| compound | symmetry | case | theory | remark | result |
|---|---|---|---|---|---|
| ScAlO3 | R3c | (11-20) surface, 7.7 Å film | PBE | - | ionization potential 6.58 eV |
| hafnium trisulphide (HfS3) | P2_1/m | two-dimensional (2D) nanosheet, 2 ML | r²SCAN | - | ionization potential 6.19 eV |
| HfRh3(1 1 1) | Pm-3m | 4.5 Å thick layer | PBE | - | work function 4.54 eV |
| orthorhombic chromium monoboride | - | O substituting for B, 1 of 12 replaced | PBE | doubtful: it includes the strain energy of another functional's geometry | substitution energy 0.91 eV |